Calculated properties

With DFT-PBE, we obtain for niobium replacing tantalum (Nb_Ta) in MoTaS4 (P-6m2, no. 187) (1 in 4) (remark: doubtful: it includes the strain energy of another functional's geometry) a ΔE_sub of -0.06 eV.
Calculations on N substituting for O (site 3 of 3) in CrO3 (Ama2) (1 in 24) with r2SCAN+rVV10 (remark: doubtful) yield a ΔE_sub of 4.44 eV.
Calculations on bromine replacing sulfur (Br_S) in InTaS2 (P3m1, no. 156) (1 in 18) with DFT-PBE (remark: doubtful: it includes the strain energy of another functional's geometry) yield a ΔE_sub of 0.67 eV.
With PW91, we obtain for bromine replacing selenium (Br_Se) in PdSbSe (P213, no. 198) (1 in 8) (remark: doubtful: it includes the strain energy of another functional's geometry) a ΔE_sub of 0.07 eV.
Calculations on substitutional molybdenum (Mo_Re) in hcp rhenium (P63/mmc, no. 194) (1 in 36) with DFT (LDA) (remark: doubtful: it includes the strain energy of another functional's geometry) yield a ΔE_sub of 0.52 eV.
Calculations on selenium replacing sulfur (Se_S) (next to 3 Sn) in Sn3ZrS8 (R-3m, no. 166) (1 in 16) with DFT-PBE (remark: doubtful: it includes the strain energy of another functional's geometry) yield a ΔE_sub of 0.04 eV.
Calculations on arsenic replacing sulfur (As_S) in gallium(II) sulfide (GaS) (R-3m, no. 166) (under +2.4% of biaxial strain in the (0001) plane, 1 in 32) with vdW-DF-cx (remark: doubtful: it includes the strain energy of another functional's geometry) yield a ΔE_sub of 1.78 eV.
With SevenNet-0+D3(BJ) (machine-learned potential), we obtain for F substituting for O (site 3 of 3) in HfSn3O8 (C2/m) (1 in 16) a ΔE_sub of 0.48 eV.
With MACE-MPA-0 (machine-learned potential), we obtain for selenium replacing antimony (Se_Sb) in marcasite-type chromium diantimonide (1 in 16) (remark: not the ground state; doubtful: it relaxed to a cell whose proportions differ from the given one's by over 8%) a ΔE_sub of -0.55 eV.
With DFT-PBE, we obtain for iron replacing nickel (Fe_Ni) in nickel antimony sulfide (NiSbS) (P213, no. 198) (1 in 8) (remark: doubtful) a ΔE_sub of 0.30 eV.
Calculations on In substituting for Ga (next to 4 Sb) in Ga2AlAsSb2 (P21) (1 in 8) with PET-MAD-S 1.6 (machine-learned potential) yield a ΔE_sub of 0.23 eV.
With DFT-PBEsol, we obtain for strontium replacing barium (Sr_Ba) in cubic barium stannate (1 in 8) (remark: doubtful: it includes the strain energy of another functional's geometry) a ΔE_sub of 0.05 eV.
Calculations on copper replacing ruthenium (Cu_Ru) in CsCl-type RuAl (1 in 16) with revTPSS (remark: doubtful: it includes the strain energy of another functional's geometry) yield a ΔE_sub of 0.15 eV.
Calculations on ruthenium replacing aluminum (Ru_Al) (site 5 of 6) in Al6P2AsSb3 (Pmm2, no. 25) (1 in 24) with DFT-r2SCAN (remark: doubtful) yield a ΔE_sub of 2.21 eV.
Calculations on niobium replacing tungsten (Nb_W) in α-tungsten disilicide (1 in 9) with PET-MAD-S 1.6 (machine-learned potential) yield a ΔE_sub of -0.43 eV.
With PET-OMat-S (machine-learned potential), we obtain for magnesium replacing aluminum (Mg_Al) in aluminum arsenide (AlAs) (1 in 16) a ΔE_sub of 0.51 eV.